Computed values

## bcc Mo(110) / one sheet of graphene / bcc W(110) junction, bottom first, surface-cell ratio 8:11:8, strained no more than 2.3%, each crystal rotated 11° then 11° from the previous one measured between close-packed rows, zigzag rows of the sheet
r2SCAN+rVV10 results
remark: an idealized interface; a layer is distorted or partly rebuilt
interlayer spacing (between the lower Mo and the graphene): 2.44 Å
shortest Mo-C distance (between the lower Mo and the graphene): 2.23 Å

## monoclinic HfO2 in P21/c, Al on Hf's site, charge -1, no free-carrier scattering, 1e20 defects/cm³, averaged over directions
HSE06 (partly with r2SCAN force constants) + T-matrix and Boltzmann transport results
remark: the same calculation in r2SCAN missed its lab check on dopants that give free carriers; the defect's scattering is probably a little low; the host's anharmonic force constants fit less well than usual
lattice thermal conductivity at 300 K (with only the defect's force-constant change): 10.3 W/(m K)

## sinoite (Si₂N₂O), antisite O on the N sublattice paired with a missing Si atom, charge 0, spin 1/2, about C1 symmetry, nucleus: Si with 2 O at 1.66 to 1.78 Å and 3 N at 1.81 to 1.94 Å, part of the defect, 1.93 Å from the atom with the most spin
HSE06 results
remark: the isotropic part lacks core polarization
isotropic ²⁹Si hyperfine coupling a: 11.0 MHz
axial ²⁹Si hyperfine coupling b (A∥ = a + 2b): -1.01 MHz

## gas-phase reaction ScCl2(NHMe) → ScCl2 + NHMe
r2SCAN-D4//PBE0-D3(BJ) results
remark: not checked against measurements
bond dissociation enthalpy at 298 K: 382.5 kJ/mol